{"compound": "clean (110) facet of Mo", "system": "reaction Mo(MeCp)(CO)2(NO) → O* + C8H7MoNO2* (Mo(MeCp)(CO)2(NO) = dicarbonyl(methylcyclopentadienyl)(nitrosyl)molybdenum) at a full inhibitor layer of acetic acid (bound by AcOH → C2H3O* + O* + ½ H2; 3.9 per nm²), 1.54 nm² cell, gas at 10 Pa", "method": "transition-state theory on optB88-vdW//r²SCAN+rVV10", "remark": "not checked against measurements; from a constrained structure, not a true saddle; with estimated vibrations", "log10 of net reaction events per site per second at 150 °C, disregarding competing reactions": 4.2, "log10 of net reaction events per site per second at 250 °C, disregarding competing reactions": 4.2, "log10 of net reaction events per site per second at 350 °C, disregarding competing reactions": 4.1}
{"compound": "amorphous SiO2 with 4.1 OH per 100 Å² of surface", "system": "reaction O-H* + Hf(NMe2)4 → O-Hf(NMe2)3* + HNMe2 (Hf(NMe2)4 = tetrakis(dimethylamido)hafnium) at a full inhibitor layer of trimethoxy(phenyl)silane (bound by SiPh(OMe)3 + H* → SiC8H11O2* + CH4O; 2.1 per nm²), less one molecule per cell,, 1.45 nm² cell, gas at 10 Pa", "method": "transition-state theory on optB88-vdW//r²SCAN+rVV10", "remark": "not checked against measurements; a higher saddle may lie on the way; an unconfirmed saddle; one patch of a glass that a learned potential made; the reference layer relaxed to a lower form; the slab has a lower form; with estimated vibrations", "log10 of net reaction events per site per second at 150 °C, disregarding competing reactions": 4.1, "log10 of net reaction events per site per second at 250 °C, disregarding competing reactions": 4.1, "log10 of net reaction events per site per second at 350 °C, disregarding competing reactions": 3.9}
{"compound": "amorphous TiO2 with 4.1 OH per 100 Å² of surface", "system": "reaction O-[C3H9Si]* + Hf(NMe2)4 → O-Hf(NMe2)3* + [C3H9Si]NMe2 (Hf(NMe2)4 = tetrakis(dimethylamido)hafnium) at a full inhibitor layer of (dimethylamino)trimethylsilane (bound by SiMe3(NMe2) + H* → SiC3H9* + C2H7N; 3.4 per nm²), less one molecule per cell,, 1.46 nm² cell, gas at 10 Pa", "method": "transition-state theory on r²SCAN+rVV10", "remark": "not checked against measurements; an unconfirmed saddle; one patch of a glass that a learned potential made; with estimated vibrations", "log10 of net reaction events per site per second at 150 °C, disregarding competing reactions": -18.7, "log10 of net reaction events per site per second at 250 °C, disregarding competing reactions": -16.3, "log10 of net reaction events per site per second at 350 °C, disregarding competing reactions": -14.7}
{"compound": "clean TiN(100) surface", "system": "reaction Ru(PhEt)(Et-chd) → Ru(PhEt)* + Et-chd* (Ru(PhEt)(Et-chd) = (1-ethyl-1,4-cyclohexadiene)(ethylbenzene)ruthenium) at a full inhibitor layer of bis(dimethylamino)dimethylsilane (bound by SiMe2(NMe2)2 → SiC4H12N* + C2H6N*; 1.1 per nm²), 1.78 nm² cell, gas at 10 Pa", "method": "transition-state theory on rev-vdW-DF2//r²SCAN+rVV10", "remark": "not checked against measurements; a by-product's leaving isn't counted; a spectator ligand has slipped on or left its metal; a structure isn't fully relaxed; from a constrained structure, not a true saddle; its electronic state is in doubt; with estimated vibrations", "log10 of net reaction events per site per second at 150 °C, disregarding competing reactions": -28.6, "log10 of net reaction events per site per second at 250 °C, disregarding competing reactions": -23.4, "log10 of net reaction events per site per second at 350 °C, disregarding competing reactions": -19.8}